DFT results

1. alpha-cristobalite SiO2 (101) surface carrying 4.9 × 10¹⁴ single silanols/cm², band of the O-H stretch of weakly hydrogen-bonded OH bonded to Si (the higher in wavenumber of 2 such; one mode per cell) at the reacting site after the step Zn-O-H* + HfCl4 → Zn-O-HfCl3* + HCl (earlier: ZnMe2 binds at O-H and loses Me as CH4, then H2O replaces the grafted group's Me with OH, releasing CH4), computational cell 1.6 nm² in area: PBEsol (remark: the product may have lower forms) average length of the stretching bonds 0.976 angstrom